| Formula | Space group | Functional | Unscreened plasma energy of free electrons [eV] | Least unscreened plasma energy over polarisations [eV] | Lowest plasmon [eV] | Sunlight absorbed by an opaque piece [%] | Daylight through a 10 nm film [%] | Width of hyperbolic range [eV] |
|---|---|---|---|---|---|---|---|---|
| intermetallic Zr₅NiPb₃ | P6₃/mcm | r2SCAN | 2.87 | 1.78 | 15.50 | 48 | 24 | 0.00 |